Calculated properties

1. CdSiZn (space group P$\bar{6}$m2, no. 187): SCAN average DOS within approximately ±0.2 eV of the Fermi level 0.367 states/eV per atom
2. Ag$_{2}$PdSn (space group Fm$\bar{3}$m, no. 225): DFT-LDA average DOS within approximately ±0.2 eV of the Fermi level 0.350 states/eV per atom, average Fermi velocity 9.207 10⁵ m/s